Simulation summary

Ni$_4$Cr (space group I4/m, #87), using the NbNi$_4$ cell parameters | PBEsol (remark: doubtful) | magnetic moment: 0.1 μB per atom
perovskite-type Mn$_4$C | r²SCAN | magnetic moment: 2.8 μB per atom
Fe2C (space group Pnnm), spins ferromagnetic | MS2 | magnetic moment: 1.2 μB per atom [expt.: Fe2C (ε): saturation moment per atom 1.15 μB]
AlRuLa$_2$O$_6$ (space group Fm$\bar{3}$m, #225) | PBEsol | magnetic moment: 0.1 μB per atom
CoIr (space group R$\bar{3}$m, #166), +1.6% [11$\bar{2}$0] uniaxial strain, lateral dimensions fixed | LDA (remark: not the ground state) | magnetic moment: 0.7 μB per atom
TiFeNaO$_4$ (space group Pnma, #62) | r²SCAN | magnetic moment: 0.0 μB per atom
BiLa$_2$FeO$_6$ (space group R$\bar{3}$, #148) | PBE+U | magnetic moment: 0.5 μB per atom
VHfN$_2$ (space group Pmmm, #47), -0.75% (001) biaxial strain | PBE | magnetic moment: 0.0 μB per atom
FeCo2Pt (space group P2/m), +3.38% shear strain between [010] and [100] | revTPSS | magnetic moment: 1.6 μB per atom
neodymium monosulfide (space group Fm$\bar{3}$m, #225), +2.4% [001] uniaxial strain, lateral dimensions fixed | PBE | magnetic moment: 1.8 μB per atom
FePO$_3$ (space group R3m, #160) | PBEsol | magnetic moment: 0.0 μB per atom
CrLiS$_2$ (space group C2/m, #12), under uniaxial strain of -0.5% in the [001] direction | r²SCAN | magnetic moment: 0.0 μB per atom
RuBiO3 (space group Pm-3m) | LAK | magnetic moment: 0.2 μB per atom
CoCd$_3$Se$_2$S$_2$ (space group Amm2, #38), ferromagnetic configuration | RPBE | magnetic moment: 0.4 μB per atom
Fe$_4$LaLu (space group F$\bar{4}$3m, #216) | PBE | magnetic moment: 1.3 μB per atom
Ca2TiFeO6 (space group P4/mmm) | WC | magnetic moment: 0.3 μB per atom